DFT results

We ran RPBE on BaAl2SnO6 (P4/mmm, #123) and found that its calculated electronic band gap is 0.00 eV.
We ran WC on TlGaO2 (Fd-3m, #227) (at 5 GPa) and found that its calculated electronic band gap is 2.09 eV.